First-principles data

* Si(001)-(2×1)-Cl surface with SB steps (rebonded), reaction SiH4(g) + Cl* → SiH3* + HCl(g) (exchange with a surface group; the two bonds swap partners) at a surface Si atom that is rebonded to a step, surface supercell of 4.73 nm²: ωB97M-V//r2SCAN+rVV10 (remark: not checked against measurements) adsorption energy before reaction, E(adsorbed) − E(separated) -0.33 eV, energy change on going from the separated reactants to the separated products 0.61 eV, energy of reaction from isolated reactants to adsorbed products, before any product desorbs 0.50 eV, E$_{des}$ (product) 0.11 eV
* α-cristobalite SiO2(101) with 4.9 single silanols per nm², etch step (*O)Si(OH)3 + H2O(g) → *OH + Si(OH)4(g) (H2O breaking the last Si-O back bond; once the site has reacted with 2 H2O), 1.63 nm² cell: HSE06-D3(BJ)//r2SCAN+rVV10 with a CCSD(T) cluster correction (remark: not checked against measurements) E$_{ads}$ = E(surface + reactant) − E(surface) − E(reactant) -0.73 eV, ΣE(isolated products) − ΣE(isolated reactants) 0.83 eV, ΔE$_{rxn}$ from isolated reactants to adsorbed products (before desorption) -0.25 eV, energy required to desorb the volatile reaction product 1.08 eV